DFT results

compound & space group & theory & ΔEf [eV per atom] \\
\hline
Cs2TaNbO6 & R3m & r2SCAN & -2.64 \\
Fr2SeS2 & Cmc21 & rMS-RPBEl & -0.77 \\